Compound & Space group & Functional & Remark & Energy of mixing from Ba2ScNbO6 and Sr2ScNbO6 in the P4/mmm structure [meV/atom] \\
\hline
BaNbO$_6$ScSr & No. 129 & PBEsol0 & doubtful: it includes the strain energy of another functional's geometry & 4.142 \\
ordered Ba$_{1.5}$Sr$_{0.5}$ScNbO$_6$ & No. 99 & MACE-MPA-0 (machine-learned potential) & doubtful: the cell and its end members may not have kept one structure & -1.196 \\